DFT results

## transition state of the gas-phase ligand exchange MoCl5 + Al(N(CH3)2)3 → Mo(N(CH3)2)Cl4 + Al(N(CH3)2)2Cl, doublet path, step 2 of 2
ωB97X-D3(BJ) results
Al-Cl bond distance (bond that forms during the reaction): 2.15 Å
MBO(Al–Cl) for the bond formed during the reaction: 1.01

## product complex for the gas-phase ligand-exchange reaction BCl2CH3 + Al(CH3)3 → BCl(CH3)2 + Al(CH3)2Cl, singlet
ωB97X-D3(BJ) results
Al-Cl bond distance (bond that forms during the reaction): 2.29 Å
MBO(Al–Cl) for the bond formed during the reaction: 0.64

## pre-reaction complex of the gas-phase ligand exchange Ni(CH3)Cl + Al(CH3)3 → Ni(CH3)2 + Al(CH3)2Cl, triplet
ωB97X-D3(BJ) results
Al-Cl bond distance (bond that forms during the reaction): 4.38 Å
MBO(Al–Cl) for the bond formed during the reaction: 0.00